Computed values

HSE06 ΔSCF on r²SCAN+rVV10 geometries gives an O atom (bonded to C and Ti) of intact adsorbed Ti(OMe)4 on OH-terminated amorphous HfO2 (6.7 OH nm⁻²) (surface coverage 0.84 nm⁻²) (remark: its lab check passed, but had no case like this; one small patch, and a learned potential made the glass; a bond of the surface opens) an O 1s core ionization energy (relative to the vacuum level of the surface with no adsorbate, calibrated using one experimental peak) of 536.39 eV and an O 1s chemical shift referenced to the substrate's own O 1s line of 2.04 eV.